Computed values

- gas-phase dissociative ionization e⁻ + FeCpCl(CO) → FeCl(CO)⁺ + Cp + 2 e⁻: ωB97M-V//ωB97X-D3(BJ) (remark: not checked against measurements; a ground state's spin is unsure) thermochemical threshold at 0 K 10.60 eV
- the gas-phase ion-pair formation e⁻ + AlFBr2 → AlFBr⁺ + Br⁻ + e⁻: ωB97M-V//ωB97X-D3(BJ) (remark: not checked against measurements) thermochemical threshold at 0 K 8.94 eV
- gas-phase dissociative ionization e⁻ + SiF3(OSiMe3) → SiF3 + OSiMe3⁺ (rearranged) + 2 e⁻: ωB97M-V//ωB97X-D3(BJ) (remark: not checked against measurements) thermochemical threshold at 0 K 12.25 eV
- gas-phase dissociative ionization e⁻ + AlHMe → AlH⁺ + CH3 + 2 e⁻: CCSD(T)//ωB97X-D3(BJ) (remark: not checked against measurements) thermochemical threshold at 0 K 10.20 eV
- gas-phase ion-pair formation e⁻ + aniline → C6H6N⁺ (SMILES [NH]c1ccccc1) + H⁻ + e⁻: r2SCAN-D4//ωB97X-D3(BJ) (remark: not checked against measurements) thermochemical threshold at 0 K 11.17 eV
- reaction Co(OAc)₂(g) + e⁻ → Co(OAc)⁺(g) + OAc(g) + 2e⁻: PBE0-D3(BJ)//ωB97X-D3(BJ) (remark: not checked against measurements) thermochemical threshold at 0 K 11.88 eV
- gas-phase dissociative ionization e⁻ + BH3(NCMe) → BH2(NCMe) + H⁺ + 2 e⁻, NCMe: acetonitrile: r2SCAN-D4//ωB97X-D3(BJ) (remark: not checked against measurements) thermochemical threshold at 0 K 16.58 eV
- the gas-phase dissociative ionization e⁻ + O2CH → HCO⁺ + O + 2 e⁻, parent molecule: the neutral radical of the formato ligand: PBE0-D3(BJ)//ωB97X-D3(BJ) (remark: not checked against measurements) thermochemical threshold at 0 K 12.80 eV
- gas-phase dissociative electron attachment e⁻ + i-C3F7I → i-C3F7 + I⁻, parent molecule: heptafluoro-2-iodopropane: ωB97M-V//ωB97X-D3(BJ) (remark: not checked against measurements) thermochemical threshold at 0 K -0.84 eV
- gas-phase dissociative ionization e⁻ + ZrCpBr2 → ZrCpBr⁺ + Br + 2 e⁻: ωB97M-V//ωB97X-D3(BJ) (remark: not checked against measurements) thermochemical threshold at 0 K 10.66 eV
- electron-attachment-induced fragmentation of vapor-phase RuO₂(OH) into RuO(OH)⁻ and neutral O: ωB97M-V//ωB97X-D3(BJ) (remark: not checked against measurements; a ground state's spin is unsure) thermochemical threshold at 0 K 2.82 eV
- the gas-phase dissociative electron attachment e⁻ + InMe(iPr) → InMe⁻ + iPr: B2GP-PLYP-D3(BJ)//ωB97X-D3(BJ) (remark: not checked against measurements) thermochemical threshold at 0 K 0.57 eV
- electron-attachment-induced fragmentation of vapor-phase LaCl₂ into LaCl⁻ and neutral Cl: CCSD(T)//ωB97X-D3(BJ) (remark: not checked against measurements) thermochemical threshold at 0 K 4.04 eV
- Ga⁻ + NH₃ channel in DEA to Ga(NH₃) in the gas phase: CCSD(T)//ωB97X-D3(BJ) (remark: not checked against measurements; an atom's spin-orbit lowering may be too small) thermochemical threshold at 0 K 0.06 eV
- the gas-phase dissociative ionization e⁻ + B(NCO)3 → B(NCO)2 + NCO⁺ + 2 e⁻: ωB97M-V//ωB97X-D3(BJ) (remark: not checked against measurements) thermochemical threshold at 0 K 17.37 eV
- the gas-phase dissociative electron attachment e⁻ + CoF(NH2) → CoF + NH2⁻: PBE0-D3(BJ)//ωB97X-D3(BJ) (remark: not checked against measurements; a ground state's spin is unsure) thermochemical threshold at 0 K 2.99 eV
- the gas-phase ion-pair formation e⁻ + MoCl5(NMe3) → MoCl5⁻ + NMe3⁺ + e⁻: r2SCAN-D4//ωB97X-D3(BJ) (remark: not checked against measurements) thermochemical threshold at 0 K 4.42 eV
- gas-phase dissociative electron attachment e⁻ + GaMe2(CH2SiMe3) → GaMe(CH2SiMe3)⁻ + CH3: B2GP-PLYP-D3(BJ)//ωB97X-D3(BJ) (remark: not checked against measurements) thermochemical threshold at 0 K 2.06 eV
- electron-attachment-induced OH loss from gas-phase SnF₂(OH)₂ giving SnF₂(OH)⁻: r2SCAN-D4//ωB97X-D3(BJ) (remark: not checked against measurements) thermochemical threshold at 0 K -0.07 eV
- the gas-phase dissociative electron attachment e⁻ + SnH2(NH3) → SnH2⁻ + NH3: r2SCAN-D4//ωB97X-D3(BJ) (remark: not checked against measurements) thermochemical threshold at 0 K -0.46 eV
- gas-phase ion-pair formation e⁻ + MoO2Et → MoO2⁻ + C2H5⁺ + e⁻: ωB97M-V//ωB97X-D3(BJ) (remark: not checked against measurements) thermochemical threshold at 0 K 9.00 eV
- gas-phase dissociative electron attachment e⁻ + Fe(CO)3(SMe2) → Fe(CO)2(SMe2)⁻ + CO: r2SCAN-D4//ωB97X-D3(BJ) (remark: not checked against measurements; a ground state's spin is unsure) thermochemical threshold at 0 K 0.70 eV
- reaction GeCl(OH)₂(g) + e⁻ → GeCl(OH)⁺(g) + OH(g) + 2e⁻: PBE0-D3(BJ)//ωB97X-D3(BJ) (remark: not checked against measurements) thermochemical threshold at 0 K 11.97 eV
- gas-phase dissociative electron attachment e⁻ + Ge(O)Me → GeO⁻ + CH3: PBE0-D3(BJ)//ωB97X-D3(BJ) (remark: not checked against measurements) thermochemical threshold at 0 K 0.35 eV
- gas-phase dissociative electron attachment e⁻ + WCp2 → WCp + Cp⁻: B2GP-PLYP-D3(BJ)//ωB97X-D3(BJ) (remark: not checked against measurements; a ground state's spin is unsure; a structure keeps a stray imaginary mode) thermochemical threshold at 0 K 4.27 eV
- gas-phase dissociative ionization e⁻ + CuCp(SMe2) → CuCp⁺ + Me2S + 2 e⁻: B2GP-PLYP-D3(BJ)//ωB97X-D3(BJ) (remark: not checked against measurements) thermochemical threshold at 0 K 9.34 eV
- reaction Mo(C₂H₄)(CO)₃(g) + e⁻ → Mo(C₂H₄)(CO)₂⁺(g) + CO(g) + 2e⁻: r2SCAN-D4//ωB97X-D3(BJ) (remark: not checked against measurements; a ground state's spin is unsure) thermochemical threshold at 0 K 9.45 eV
- the gas-phase dissociative electron attachment e⁻ + Mo(OAc)3 → Mo(OAc)2⁻ + OAc: PBE0-D3(BJ)//ωB97X-D3(BJ) (remark: not checked against measurements; a ground state's spin is unsure) thermochemical threshold at 0 K 3.64 eV
- gas-phase dissociative ionization e⁻ + AsH(NHMe)2 → AsH(NHMe)⁺ + NHMe + 2 e⁻: ωB97M-V//ωB97X-D3(BJ) (remark: not checked against measurements) thermochemical threshold at 0 K 9.58 eV
- electron-attachment-induced fragmentation of vapor-phase SnCl(OH)₂ into Sn(OH)₂⁻ and neutral Cl: PBE0-D3(BJ)//ωB97X-D3(BJ) (remark: not checked against measurements) thermochemical threshold at 0 K 1.35 eV
- the gas-phase dissociative ionization e⁻ + ZnCl(OMe) → ZnCl + OCH3⁺ (rearranged) + 2 e⁻: PBE0-D3(BJ)//ωB97X-D3(BJ) (remark: not checked against measurements) thermochemical threshold at 0 K 10.62 eV
- the gas-phase dissociative ionization e⁻ + RuMe2 → RuMe⁺ + CH3 + 2 e⁻: CCSD(T)//ωB97X-D3(BJ) (remark: not checked against measurements; a ground state's spin is unsure) thermochemical threshold at 0 K 9.75 eV